DFT results

With r2SCAN-D4//rev-vdW-DF2, we obtain for the sublimation Nb4Cl16F4(s) → Nb4Cl16F4(g) (molecular crystal, space group P-1, 1 formula unit per primitive cell) (remark: the same calculation in rev-vdW-DF2 missed its lab check on differences between like compounds) a static sublimation energy (no vibrations) of 128.5 kJ/mol, a sublimation enthalpy at 298 K of 123.6 kJ/mol and a D4 dispersion part of the static sublimation energy of 86.3 kJ/mol.
With PBE0-D4//rev-vdW-DF2, we obtain for solid Mo(iPr-amd)(C5Me5)(NtBu) (molecular crystal, space group P212121, 4 formula units per primitive cell) (remark: the same calculation in rev-vdW-DF2 missed its lab check on differences between like compounds) a static sublimation energy (no vibrations) of 106.4 kJ/mol, a sublimation enthalpy at 298 K (estimated as the static energy minus 2RT) of 101.5 kJ/mol and a D4 dispersion part of the static sublimation energy of 127.4 kJ/mol.
Calculations on solid Ta(NEt2)5 (molecular crystal, space group P1, 3 formula units per primitive cell, hypothetical packing copied from the Nb analogue) with PBE0-D4//rev-vdW-DF2 (remark: the same calculation in rev-vdW-DF2 missed its lab check on differences between like compounds) yield a static sublimation energy (no vibrations) of 108.3 kJ/mol, a sublimation enthalpy at 298 K (estimated as the static energy minus 2RT) of 103.4 kJ/mol and a D4 dispersion part of the static sublimation energy of 132.0 kJ/mol.
Calculations on the sublimation Hf2(C6H18N4Si)2(NMe2)4(s) → Hf2(C6H18N4Si)2(NMe2)4(g) (C6H18N4Si has SMILES CN(C)[Si]([N-2])(N(C)C)N(C)C) (molecular crystal, space group P21/c, 2 formula units per primitive cell) with r2SCAN+rVV10//rev-vdW-DF2 (remark: the same calculation in rev-vdW-DF2 missed its lab check on differences between like compounds) yield a static sublimation energy (no vibrations) of 201.9 kJ/mol and a sublimation enthalpy at 298 K of 198.4 kJ/mol.
With r2SCAN-D4//rev-vdW-DF2, we obtain for solid C3H9NOSi (SMILES CC(C)=NO[SiH3]) (molecular crystal, space group P21/c, 4 formula units per primitive cell) (remark: the same calculation in rev-vdW-DF2 missed its lab check on differences between like compounds) a static sublimation energy (no vibrations) of 60.6 kJ/mol, a sublimation enthalpy at 298 K of 55.0 kJ/mol and a D4 dispersion part of the static sublimation energy of 31.1 kJ/mol.
With PBE0-D4//rev-vdW-DF2, we obtain for solid C20H28N8Si (SMILES Cc1cc(C)n([Si](n2nc(C)cc2C)(n2nc(C)cc2C)n2nc(C)cc2C)n1) (molecular crystal, space group P-1, 4 formula units per primitive cell) (remark: the same calculation in rev-vdW-DF2 missed its lab check on differences between like compounds) a static sublimation energy (no vibrations) of 131.5 kJ/mol, a sublimation enthalpy at 298 K (estimated as the static energy minus 2RT) of 126.5 kJ/mol and a D4 dispersion part of the static sublimation energy of 151.6 kJ/mol.
With r2SCAN+rVV10//rev-vdW-DF2, we obtain for solid Ir2(C14H18)(CO)4 (C14H18 has SMILES CC1=C(C)C2=C(C)C(C)=C(C)C2=C1C) (molecular crystal, space group P21/c, 4 formula units per primitive cell) (remark: the same calculation in rev-vdW-DF2 missed its lab check on differences between like compounds) a static sublimation energy (no vibrations) of 140.6 kJ/mol and a sublimation enthalpy at 298 K (estimated as the static energy minus 2RT) of 135.6 kJ/mol.
With rev-vdW-DF2, we obtain for solid Ga(C8H19Sb)(tBu)3 (C8H19Sb has SMILES C[CH2][Sb]([CH2]C)[C](C)(C)C) (molecular crystal, space group P21/c, 4 formula units per primitive cell) (remark: this method missed its lab check on differences between like compounds; this functional's sublimation energies depend on the pseudopotentials) a static sublimation energy (no vibrations) of 127.2 kJ/mol, a sublimation enthalpy at 298 K (estimated as the static energy minus 2RT) of 122.2 kJ/mol, an energy to separate the crystal into unrelaxed molecules of 132.5 kJ/mol and an energy change of a free molecule on relaxing from its shape in the crystal of -5.3 kJ/mol.
With r2SCAN-D4//rev-vdW-DF2, we obtain for solid Ca(tmeda)(C2H12B2N)2 (C2H12B2N has SMILES [BH3-][N+]([BH3-])(C)C) (molecular crystal, space group P21/c, 4 formula units per primitive cell) (remark: the same calculation in rev-vdW-DF2 missed its lab check on differences between like compounds) a static sublimation energy (no vibrations) of 110.4 kJ/mol, a sublimation enthalpy at 298 K (estimated as the static energy minus 2RT) of 105.4 kJ/mol and a D4 dispersion part of the static sublimation energy of 68.7 kJ/mol.
Calculations on solid Si12H12O18 (SMILES O1[SiH]2O[SiH]3O[SiH]4O[SiH]1O[SiH]1O[SiH](O2)O[SiH]2O[SiH]5O[SiH](O[SiH](O2)O3)O[SiH](O[SiH](O5)O1)O4) (molecular crystal, space group Pbca, 8 formula units per primitive cell) with r2SCAN-D4//rev-vdW-DF2 (remark: the same calculation in rev-vdW-DF2 missed its lab check on differences between like compounds) yield a static sublimation energy (no vibrations) of 145.2 kJ/mol, a sublimation enthalpy at 298 K (estimated as the static energy minus 2RT) of 140.3 kJ/mol and a D4 dispersion part of the static sublimation energy of 109.7 kJ/mol.
Calculations on solid Hf(C13H14)(OMe)(Me) (C13H14 has SMILES CC(C)(c1ccc[cH-]1)c1ccc[cH-]1) (molecular crystal, space group P21/c, 4 formula units per primitive cell, hypothetical packing copied from the Zr analogue) with rev-vdW-DF2 (remark: this method missed its lab check on differences between like compounds; this functional's sublimation energies depend on the pseudopotentials) yield a static sublimation energy (no vibrations) of 112.3 kJ/mol, a sublimation enthalpy at 298 K of 107.9 kJ/mol, an energy to separate the crystal into unrelaxed molecules of 116.3 kJ/mol and an energy change of a free molecule on relaxing from its shape in the crystal of -4.0 kJ/mol.
With rev-vdW-DF2, we obtain for the sublimation In2(C8H18As)2(Et)4(s) → In2(C8H18As)2(Et)4(g) (C8H18As has SMILES CC(C)(C)[As-]C(C)(C)C) (molecular crystal, space group P2/c, 2 formula units per primitive cell) (remark: this method missed its lab check on differences between like compounds; this functional's sublimation energies depend on the pseudopotentials) a static sublimation energy (no vibrations) of 156.0 kJ/mol, a sublimation enthalpy at 298 K (estimated as the static energy minus 2RT) of 151.0 kJ/mol, an energy to separate the crystal into unrelaxed molecules of 163.6 kJ/mol and an energy change of a free molecule on relaxing from its shape in the crystal of -7.6 kJ/mol.
Calculations on the sublimation 1/2 Ga2(tBu)4(C2H4N)2(s) → GaC10H22N(g) (C2H4N has SMILES [CH-]=NC) (molecular crystal, space group P21/c, 2 formula units per primitive cell) with PBE0-D4//rev-vdW-DF2 (remark: the same calculation in rev-vdW-DF2 missed its lab check on differences between like compounds) yield a static sublimation energy (no vibrations) of 182.3 kJ/mol and a sublimation enthalpy at 298 K (estimated as the static energy minus 2RT) of 177.3 kJ/mol.
With PBE0-D4//rev-vdW-DF2, we obtain for solid W(C11H19N2)2(NtBu)2 (C11H19N2 has SMILES CC(C)(C)c1cc(C(C)(C)C)[n-]n1) (molecular crystal, space group P21/c, 4 formula units per primitive cell) (remark: the same calculation in rev-vdW-DF2 missed its lab check on differences between like compounds) a static sublimation energy (no vibrations) of 125.4 kJ/mol, a sublimation enthalpy at 298 K (estimated as the static energy minus 2RT) of 120.5 kJ/mol and a D4 dispersion part of the static sublimation energy of 154.5 kJ/mol.
Calculations on solid Zn(C10H18NO)2 (C10H18NO has SMILES CCC(CC)N=C(C)C=C(C)[O-]) (molecular crystal, space group P21/c, 4 formula units per primitive cell) with PBE0-D4//rev-vdW-DF2 (remark: the same calculation in rev-vdW-DF2 missed its lab check on differences between like compounds) yield a static sublimation energy (no vibrations) of 118.4 kJ/mol, a sublimation enthalpy at 298 K (estimated as the static energy minus 2RT) of 113.4 kJ/mol and a D4 dispersion part of the static sublimation energy of 136.1 kJ/mol.
Calculations on solid Zr(C5H4SiMe3)(C7H7) (C5H4SiMe3 has SMILES C[Si](C)(C)c1cc[cH-]c1, C7H7 has SMILES C1=CC=C[CH-]C=C1) (molecular crystal, space group P21/c, 4 formula units per primitive cell) with r2SCAN+rVV10//rev-vdW-DF2 (remark: the same calculation in rev-vdW-DF2 missed its lab check on differences between like compounds) yield a static sublimation energy (no vibrations) of 122.4 kJ/mol and a sublimation enthalpy at 298 K of 116.9 kJ/mol.
Calculations on solid Ca(hmds)2(tmeda) (molecular crystal, space group C2/c, 2 formula units per primitive cell, hypothetical packing copied from the Sr analogue) with r2SCAN-D4//rev-vdW-DF2 (remark: the same calculation in rev-vdW-DF2 missed its lab check on differences between like compounds) yield a static sublimation energy (no vibrations) of 143.6 kJ/mol, a sublimation enthalpy at 298 K (estimated as the static energy minus 2RT) of 138.7 kJ/mol and a D4 dispersion part of the static sublimation energy of 93.9 kJ/mol.
With rev-vdW-DF2, we obtain for solid Zn(C9H16NO)2 (C9H16NO has SMILES CCCCN=C(C)C=C(C)[O-]) (molecular crystal, space group P-1, 2 formula units per primitive cell) (remark: this method missed its lab check on differences between like compounds; this functional's sublimation energies depend on the pseudopotentials) a static sublimation energy (no vibrations) of 149.2 kJ/mol, a sublimation enthalpy at 298 K of 145.1 kJ/mol, an energy to separate the crystal into unrelaxed molecules of 161.5 kJ/mol and an energy change of a free molecule on relaxing from its shape in the crystal of -12.3 kJ/mol.
Calculations on the sublimation of Mo2Cl10 (molecular crystal, space group P-1, 1 formula unit per primitive cell) with PBE0-D4//rev-vdW-DF2 (remark: the same calculation in rev-vdW-DF2 missed its lab check on differences between like compounds; the crystal has an imaginary mode; the crystal's electronic state is unsure) yield a static sublimation energy (no vibrations) of 118.5 kJ/mol, a sublimation enthalpy at 298 K of 113.9 kJ/mol and a D4 dispersion part of the static sublimation energy of 149.2 kJ/mol.
With PBE0-D4//rev-vdW-DF2, we obtain for solid Co(C7H10N2)2(C8H5F3NO)2 (C7H10N2 has SMILES CN(C)c1ccncc1, C8H5F3NO has SMILES [O-]C(=Cc1ccccn1)C(F)(F)F) (molecular crystal, space group P-1, 1 formula unit per primitive cell) (remark: the same calculation in rev-vdW-DF2 missed its lab check on differences between like compounds; a free molecule has an imaginary mode) a static sublimation energy (no vibrations) of 207.6 kJ/mol, a sublimation enthalpy at 298 K of 202.6 kJ/mol and a D4 dispersion part of the static sublimation energy of 208.4 kJ/mol.
Calculations on the sublimation 1/3 Sn3(Me)6S3(s) → SnC2H6S(g) (molecular crystal, space group P21/c, 8 formula units per primitive cell) with PBE0-D4//rev-vdW-DF2 (remark: the same calculation in rev-vdW-DF2 missed its lab check on differences between like compounds) yield a static sublimation energy (no vibrations) of 226.7 kJ/mol and a sublimation enthalpy at 298 K (estimated as the static energy minus 2RT) of 221.7 kJ/mol.
Calculations on the sublimation 1/2 Al2(C12H26N2O2)2(Me)2(s) → AlC13H29N2O2(g) (C12H26N2O2 has SMILES CN(C)CCN(CC(C)(C)[O-])CC(C)(C)[O-]) (molecular crystal, space group P21/c, 2 formula units per primitive cell) with r2SCAN-D4//rev-vdW-DF2 (remark: the same calculation in rev-vdW-DF2 missed its lab check on differences between like compounds) yield a static sublimation energy (no vibrations) of 176.9 kJ/mol and a sublimation enthalpy at 298 K (estimated as the static energy minus 2RT) of 172.0 kJ/mol.
Calculations on the sublimation Ga2(C8H14BO)2(Me)4(s) → Ga2(C8H14BO)2(Me)4(g) (C8H14BO has SMILES [O-]B1C2CCCC1CCC2) (molecular crystal, space group Ibam, 2 formula units per primitive cell) with PBE0-D4//rev-vdW-DF2 (remark: the same calculation in rev-vdW-DF2 missed its lab check on differences between like compounds) yield a static sublimation energy (no vibrations) of 130.1 kJ/mol, a sublimation enthalpy at 298 K (estimated as the static energy minus 2RT) of 125.1 kJ/mol and a D4 dispersion part of the static sublimation energy of 148.3 kJ/mol.
Calculations on solid Co(tBu-amd)2 (molecular crystal, space group Aea2, 2 formula units per primitive cell) with r2SCAN-D4//rev-vdW-DF2 (remark: the same calculation in rev-vdW-DF2 missed its lab check on differences between like compounds) yield a static sublimation energy (no vibrations) of 114.0 kJ/mol, a sublimation enthalpy at 298 K of 108.2 kJ/mol and a D4 dispersion part of the static sublimation energy of 84.6 kJ/mol.
Calculations on the sublimation 1/3 In3(C2H6Sb)3(Me)6(s) → InC4H12Sb(g) (C2H6Sb has SMILES [CH3][Sb-][CH3]) (molecular crystal, space group P21/c, 4 formula units per primitive cell) with r2SCAN-D4//rev-vdW-DF2 (remark: the same calculation in rev-vdW-DF2 missed its lab check on differences between like compounds) yield a static sublimation energy (no vibrations) of 136.0 kJ/mol and a sublimation enthalpy at 298 K of 128.9 kJ/mol.
Calculations on the sublimation Zn2(C6H14NO)2(Et)2(s) → Zn2(C6H14NO)2(Et)2(g) (C6H14NO has SMILES CC([O-])CCN(C)C) (molecular crystal, space group P-1, 2 formula units per primitive cell) with r2SCAN+rVV10//rev-vdW-DF2 (remark: the same calculation in rev-vdW-DF2 missed its lab check on differences between like compounds; the volume may be wrong, to judge by measurements) yield a static sublimation energy (no vibrations) of 143.7 kJ/mol and a sublimation enthalpy at 298 K of 139.9 kJ/mol.
With r2SCAN+rVV10//rev-vdW-DF2, we obtain for the sublimation Zr2(dmap)2(OiPr)6(s) → Zr2(dmap)2(OiPr)6(g) (molecular crystal, space group P-1, 2 formula units per primitive cell, an ordered model of a disordered crystal) (remark: the same calculation in rev-vdW-DF2 missed its lab check on differences between like compounds) a static sublimation energy (no vibrations) of 171.1 kJ/mol and a sublimation enthalpy at 298 K (estimated as the static energy minus 2RT) of 166.2 kJ/mol.
Calculations on solid Ru(C9H15O2)3 (C9H15O2 has SMILES CCCCC(C(C)=O)=C(C)[O-]) (molecular crystal, space group P-1, 2 formula units per primitive cell, hypothetical packing copied from the Co analogue) with PBE0-D4//rev-vdW-DF2 (remark: the same calculation in rev-vdW-DF2 missed its lab check on differences between like compounds) yield a static sublimation energy (no vibrations) of 172.8 kJ/mol, a sublimation enthalpy at 298 K (estimated as the static energy minus 2RT) of 167.9 kJ/mol and a D4 dispersion part of the static sublimation energy of 184.9 kJ/mol.
With r2SCAN-D4//rev-vdW-DF2, we obtain for solid In(CH2SiMe3)3 (CH2SiMe3 has SMILES C[Si](C)(C)[CH2-]) (molecular crystal, space group P-1, 2 formula units per primitive cell) (remark: the same calculation in rev-vdW-DF2 missed its lab check on differences between like compounds) a static sublimation energy (no vibrations) of 110.4 kJ/mol, a sublimation enthalpy at 298 K of 105.1 kJ/mol and a D4 dispersion part of the static sublimation energy of 77.9 kJ/mol.
Calculations on solid Mg(C13H25N2)2 (C13H25N2 has SMILES CC(=CC(C)=NC(C)(C)C)[N-]C(C)(C)C) (molecular crystal, space group P21/c, 4 formula units per primitive cell) with rev-vdW-DF2 (remark: this method missed its lab check on differences between like compounds; this functional's sublimation energies depend on the pseudopotentials) yield a static sublimation energy (no vibrations) of 148.6 kJ/mol, a sublimation enthalpy at 298 K (estimated as the static energy minus 2RT) of 143.6 kJ/mol, an energy to separate the crystal into unrelaxed molecules of 154.4 kJ/mol and an energy change of a free molecule on relaxing from its shape in the crystal of -5.8 kJ/mol.
Calculations on the sublimation Cu2(C8H17N2O)2(s) → Cu2(C8H17N2O)2(g) (C8H17N2O has SMILES COC(=NC(C)C)[N-]C(C)C) (molecular crystal, space group P-1, 4 formula units per primitive cell) with r2SCAN-D4//rev-vdW-DF2 (remark: the same calculation in rev-vdW-DF2 missed its lab check on differences between like compounds) yield a static sublimation energy (no vibrations) of 134.4 kJ/mol, a sublimation enthalpy at 298 K (estimated as the static energy minus 2RT) of 129.4 kJ/mol and a D4 dispersion part of the static sublimation energy of 88.6 kJ/mol.
Calculations on solid Fe(C5H4Me)2 (molecular crystal, space group P21/c, 4 formula units per primitive cell) with rev-vdW-DF2 (remark: this method missed its lab check on differences between like compounds; this functional's sublimation energies depend on the pseudopotentials) yield a static sublimation energy (no vibrations) of 92.1 kJ/mol, a sublimation enthalpy at 298 K (estimated as the static energy minus 2RT) of 87.1 kJ/mol, an energy to separate the crystal into unrelaxed molecules of 93.2 kJ/mol and an energy change of a free molecule on relaxing from its shape in the crystal of -1.1 kJ/mol.